Calculated properties

ordered Ge₀.₂₅Si₀.₇₅ (P2/m) by PET-MAD-S 1.6 (machine-learned potential) -> highest Γ-point phonon frequency of the simulation cell 494.5 cm^-1